When Sr3V2Se7 (space group I4/mmm) is calculated with DFT (PBEsol), the lattice constant a is 4.716 Å, the lattice constant c is 26.40 Å, the density is 5.191 g/cm³, the mean distance to the nearest neighbour is 2.624 Å, the shortest distance from V to its first shell of neighbours is 2.379 Å and the longest distance from V to its first shell of neighbours is 2.470 Å.
When orthorhombic RhAgCu5Al (space group Pmm2, orthorhombic) is calculated with DFT (r2SCAN), the lattice constant a is 4.261 Å, the lattice constant b is 5.414 Å, the lattice constant c is 4.449 Å, the density is 8.987 g/cm³, the mean distance to the nearest neighbour is 2.548 Å and the shortest distance from Ag to its first shell of neighbours is 2.604 Å.